K2NiF5 (#123) was studied in r2SCAN+U, where its V_zz at the K nucleus equals 2.24 ×10²¹ V/m², its EFG asymmetry parameter η at the K site equals 0.20, its magnitude of C_Q(K) equals 3.26 MHz, its highest K NQR frequency equals 1.64 MHz, its V_zz at the Ni nucleus equals -10.7 ×10²¹ V/m² and its EFG asymmetry parameter η at the Ni site equals 0.00.
HfSbH (#187) was studied in r2SCAN, where its V_zz at the Hf nucleus equals -1.22 ×10²¹ V/m², its EFG asymmetry parameter η at the Hf site equals 0.00, its magnitude of C_Q(Hf) equals 99.2 MHz, its highest Hf NQR frequency equals 21.3 MHz, its V_zz at the Sb nucleus equals 2.10 ×10²¹ V/m² and its EFG asymmetry parameter η at the Sb site equals 0.00.
Within r2SCAN, LaPdGa2Al (#119) is found to have a V_zz at the Al nucleus of -1.09 ×10²¹ V/m², an EFG asymmetry parameter η at the Al site of 0.00, a magnitude of C_Q(Al) of 3.86 MHz and a highest Al NQR frequency of 1.16 MHz.
Within r2SCAN+rVV10, Cs4ScNp3S8 (#166) is found to have a V_zz at the Sc nucleus of 0.46 ×10²¹ V/m², an EFG asymmetry parameter η at the Sc site of 0.00, a magnitude of C_Q(Sc) of 2.43 MHz and a highest Sc NQR frequency of 0.520 MHz.